With r²SCAN, we obtain for C15 HfFe2 a net magnetization of 1.2 μB per atom. Measurements on HfFe2 (Fd-3m) find a saturation moment per atom of 0.973 μB (MgCu2 type). With r²SCAN, we obtain for InNbO3 [Fd-3m] a net magnetization of 0.0 μB per atom. With r²SCAN, we obtain for tetragonal Y4O5 [I4cm, No. 108] (remark: the magnetic order is undecided) a net magnetization of 0.1 μB per atom. With r²SCAN+rVV10, we obtain for monoclinic PtTi2Te4 [P21/m, No. 11] a net magnetization of 0.0 μB per atom. Calculations on cubic ScVWO7 [P213, No. 198] with r²SCAN yield a net magnetization of 0.0 μB per atom. With r²SCAN+rVV10, we obtain for orthorhombic BiScSnO5 [Pbam, No. 55] a net magnetization of 0.0 μB per atom. With r²SCAN, we obtain for Na2OsF7 [Pnma] (remark: the magnetic order is undecided) a net magnetization of 0.0 μB per atom. Calculations on SrCu2F6 [C2/c] with r²SCAN yield a net magnetization of 0.0 μB per atom. Calculations on MnP-type FeAs with r²SCAN+rVV10 yield a net magnetization of 0.0 μB per atom. Calculations on Cs8VAs14O3F [P1] with r²SCAN+rVV10 yield a net magnetization of 0.0 μB per atom. With r²SCAN+rVV10, we obtain for monoclinic Au2HfS3 [C2/m, No. 12] a net magnetization of 0.0 μB per atom. With r²SCAN, we obtain for ZrTi2Nb [P4/mmm] a net magnetization of 0.0 μB per atom. With r²SCAN, we obtain for SrHfSnS5 [Imma] a net magnetization of 0.0 μB per atom. With r²SCAN, we obtain for orthorhombic CaCr2S4 [Pnma, No. 62] a net magnetization of 0.0 μB per atom. Calculations on orthorhombic HgMnGeO4 [Pnma, No. 62] with r²SCAN+U+rVV10 yield a net magnetization of 0.0 μB per atom. With r²SCAN+rVV10, we obtain for Y3RuSb4 [P63/mmc] a net magnetization of 0.0 μB per atom.